{"formula": "AlVO(BO3)", "sg": "P2_1/c", "xc": "r2SCAN+U", "formation energy per atom [eV per atom]": -2.80}
{"formula": "Li2GeIrO6", "sg": "Pnn2", "xc": "DFT (r2SCAN)", "formation energy per atom [eV per atom]": -1.52}
{"formula": "InGeTe3", "sg": "P-31m", "xc": "r2SCAN+rVV10", "V/N [Å^3/atom]": 31.9}
{"formula": "Fe6Zn", "sg": "Fmmm", "xc": "DFT (r2SCAN)", "V/N [Å^3/atom]": 12.0}
{"formula": "NiZrO3", "sg": "Pnma", "xc": "r2SCAN+U", "formation energy per atom [eV per atom]": -2.72}
{"formula": "Ti5Si2O", "sg": "C2/c", "xc": "DFT (r2SCAN)", "magnetic moment [μ_B/atom]": 0.00}
{"formula": "TlIn5S8", "sg": "C2/m", "case": "reaction: uptake_O2", "xc": "RPA, on the same equation", "remark": "with the correction of another form of a product", "RPA energy release (−ΔE) for the O2 uptake reaction [eV per molecule]": 3.93}
{"formula": "Mn4RhSiB2", "sg": "I4/mcm", "xc": "DFT (r2SCAN)", "density [g/cm³]": 6.90, "decomposition energy (negative if stable) [meV atom⁻¹]": 120, "atomization energy per atom [eV per atom]": 4.82, "density of states at the Fermi level [per eV per atom]": 0.37}
{"formula": "NiAl3Ge3", "sg": "Cmcm", "xc": "DFT (r2SCAN)", "V/N [Å^3/atom]": 18.7}
{"formula": "Ba2FeCrO5", "sg": "Cm", "xc": "r2SCAN+U", "magnetic moment [μ_B/atom]": 0.00}
{"formula": "CrTiO4", "sg": "I4_1md", "xc": "DFT (r2SCAN)", "magnetic moment [μ_B/atom]": 0.33}
{"formula": "LaSc2NbS6", "sg": "R3", "xc": "r2SCAN+rVV10", "density [g/cm³]": 3.95, "decomposition energy (negative if stable) [meV atom⁻¹]": 106, "atomization energy per atom [eV per atom]": 5.80, "density of states at the Fermi level [per eV per atom]": 0.09}
{"formula": "Fe2OsAl", "sg": "P4/nmm", "xc": "DFT (r2SCAN)", "magnetic moment [μ_B/atom]": 1.27}
{"formula": "NaTlBr4", "sg": "P21/c", "xc": "DD-r2SCANH with spin-orbit coupling", "calculated band-gap energy [eV]": 3.83}
{"formula": "Ba8Mo8O23", "sg": "I4/mmm", "case": "double counting: following, bands: pbesol, kelvin: 600", "xc": "PBEsol+DMFT at 600 K", "magnetic-ion contribution to the states at the poorer edge of the DMFT gap (0 if there is no gap or a wide band sets it) [%]": 0.00}
{"formula": "ZnBe3O4", "sg": "I-42m", "xc": "hybrid DFT (HSE06)", "calculated lowest direct bandgap [eV]": 6.37}
{"formula": "TaVGe2", "sg": "P2_1/m", "xc": "DFT (r2SCAN)", "V/N [Å^3/atom]": 16.8}
{"formula": "PtTiSF6", "sg": "C222_1", "xc": "r2SCAN+U+rVV10", "V/N [Å^3/atom]": 13.6}
{"formula": "Cs4Ag2WSiS8", "sg": "C2", "xc": "hybrid DFT (HSE06)", "calculated band-gap energy [eV]": 2.06}
{"formula": "Zr3O", "sg": "P6/mmm", "xc": "DFT (PBEsol)", "calculated band-gap energy [eV]": 0.00}
{"formula": "La2Ge2AsN5", "sg": "P212121", "case": "no spin", "xc": "DFT (r2SCAN)", "formation energy per atom [eV per atom]": -0.71}
{"formula": "BiCuNi2O6", "sg": "R3", "xc": "r2SCAN+U+rVV10", "formation energy per atom [eV per atom]": -0.99}
{"formula": "TiRuTeO7", "sg": "P2_1/c", "xc": "r2SCAN+rVV10", "formation energy per atom [eV per atom]": -1.73}
{"formula": "LaMoN3", "sg": "R3c", "xc": "DFT (PBEsol)", "magnetic moment [μ_B/atom]": 0.00}
{"formula": "TeSeO", "sg": "P2_1/c", "xc": "r2SCAN+rVV10", "magnetic moment [μ_B/atom]": 0.00}
{"formula": "La3InO6", "sg": "R-3", "xc": "hybrid DFT (HSE06)", "calculated lowest direct bandgap [eV]": 5.05, "calculated fundamental gap including spin–orbit effects [eV]": 4.95}
{"formula": "inverse spinel NiFe2O4", "sg": "P4_122", "xc": "the RPA on the spins' coupling (on r2SCAN+U's orbitals)", "FM stabilisation energy in the random-phase approximation (RPA) [meV per magnetic atom]": -205}
{"formula": "PdCu2Bi", "sg": "P1", "xc": "r2SCAN+rVV10", "magnetic moment [μ_B/atom]": 0.00}
{"formula": "Th3IrH4O4", "sg": "P4/mbm", "case": "(001)-oriented surface", "xc": "r2SCAN+rVV10", "work function [eV]": 4.02}
{"formula": "Gd2MoO5", "sg": "P6_3/mmc", "xc": "DFT (r2SCAN)", "calculated lowest direct bandgap [eV]": 1.98}
{"formula": "Ga2TaO5", "sg": "P-3m1", "xc": "DFT (r2SCAN)", "formation energy per atom [eV per atom]": -2.12}
{"formula": "CuMnOSe", "sg": "P2_1/c", "xc": "r2SCAN+rVV10", "maximum local magnetic moment [μB]": 3.96, "net magnetization [T]": 0.00, "absolute value of the spin polarization at EF [%]": 0.00, "min(E_non-FM) − EFM [meV per magnetic atom]": -69}